{"formula": "HfSiAlOxNy glass (Hf:Si:Al = 40:31:29, O:N = 79:21)", "xc": "DFT (r2SCAN)", "remark": "a learned potential made the glass", "static dielectric constant ε0": 11.5}
{"formula": "Si0.6La0.25Al0.15O1.8 glass", "xc": "hybrid DFT (HSE06)", "remark": "a learned potential made the glass", "calculated electronic gap counting tail states [eV]": 5.75}
{"formula": "AlSiLaOxNy glass (Al:Si:La = 55:36:9, O:N = 62:38)", "xc": "hybrid DFT (HSE06)", "remark": "a learned potential made the glass", "calculated electronic gap counting tail states [eV]": 4.08}
{"formula": "Sn0.75Ga0.25O1.875 glass", "xc": "DFT (r2SCAN)", "remark": "a learned potential made the glass", "static dielectric constant ε0": 14.3}
{"formula": "Hf0.52Si0.32La0.16O1.92 glass", "xc": "r2SCAN+rVV10", "remark": "a learned potential made the glass", "volumetric mass density [g/cm^3]": 6.641, "Young's modulus E [GPa]": 102, "average coordination number of the cations": 5.75, "average nearest-neighbor bond length [Å]": 2.083, "ΔEf [eV/atom]": -3.49}
{"formula": "SiBOxNy glass (Si:B = 70:30, O:N = 81:19)", "xc": "r2SCAN+rVV10", "remark": "a learned potential made the glass", "volumetric mass density [g/cm^3]": 2.154, "Young's modulus E [GPa]": 65.2, "average coordination number of the cations": 3.66, "average nearest-neighbor bond length [Å]": 1.586, "ΔEf [eV/atom]": -2.42}
{"formula": "amorphous Zn62In21Sn17 oxide", "xc": "r2SCAN with HSE06's shift", "remark": "a learned potential made the glass", "index of refraction at 633 nm": 2.098}
{"formula": "Sn0.64Al0.22Si0.09Zr0.05O1.89 glass", "xc": "r2SCAN with HSE06's shift", "remark": "a learned potential made the glass", "calculated Tauc-plot optical bandgap [eV]": 3.02, "index of refraction at 633 nm": 1.965}
{"formula": "Ge0.37S0.63 glass", "xc": "DFT (r2SCAN)", "remark": "a learned potential made the glass", "static dielectric constant ε0": 8.03}
{"formula": "amorphous Si62B38 oxynitride with 30% N", "xc": "r2SCAN with HSE06's shift", "remark": "a learned potential made the glass", "calculated Tauc-plot optical bandgap [eV]": 5.69, "index of refraction at 633 nm": 1.616}
{"formula": "Ga0.79Si0.21O1.605 glass", "xc": "DFT (r2SCAN)", "remark": "a learned potential made the glass", "static dielectric constant ε0": 9.28}
{"formula": "Al0.61Mg0.17B0.14Ti0.08O1.455 glass", "xc": "DFT (r2SCAN)", "remark": "a learned potential made the glass", "static dielectric constant ε0": 9.85}
{"formula": "Hf0.66Si0.34O2 glass", "xc": "r2SCAN with HSE06's shift", "remark": "a learned potential made the glass", "calculated Tauc-plot optical bandgap [eV]": 5.78, "index of refraction at 633 nm": 1.885}
{"formula": "glassy Fe0.66Zr0.16B0.18", "xc": "DFT (r2SCAN)", "remark": "a learned potential made the glass", "volumetric mass density [g/cm^3]": 7.160, "average CN": 11.9, "average nearest-neighbor bond length [Å]": 2.587, "ΔEf [eV/atom]": -0.0200}
{"formula": "a-Si30C30H40 (mass density 1.996 g cm⁻³)", "xc": "r2SCAN+rVV10", "remark": "a learned potential made the glass", "Young's modulus E [GPa]": 108, "average nearest-neighbor bond length [Å]": 1.895, "ΔEf [eV/atom]": -0.00311, "scalar pressure [GPa]": -1.5}
{"formula": "amorphous Si30Sn27Ga23In20 oxide", "xc": "r2SCAN+rVV10", "remark": "a learned potential made the glass", "volumetric mass density [g/cm^3]": 5.099, "Young's modulus E [GPa]": 91.0, "average coordination number of the cations": 4.97, "average nearest-neighbor bond length [Å]": 1.945, "ΔEf [eV/atom]": -2.16}